Calculated properties

- RuFrF6 in R-3m, rhombohedral, neutral interstitial F (F_i), supercell size: 24 atoms, reference: pure elements: r²SCAN+D3(BJ)-ATM formation energy 0.86 eV
- Co4Ni in Immm, (010) surface, 7.0 Å film: HSE06 hybrid DFT computed band gap 0.00 eV